First-principles data

According to LDA + Landauer transport, Ru at the fcc Cu Σ13(320)[001] STGB (substituting for Cu, 1.45 solute atoms per nm²) (remark: the same calculation in r2SCAN missed its lab check on pure metals' clean boundaries; what a magnetic solute adds depends strongly on the functional; the functionals differ on the solute's moment; may not be converged; its magnetic state is unsure) has a spin-resolved specific resistance (spin up) of 0.587 fΩ m² and a spin-down resistance-area product of 0.587 fΩ m².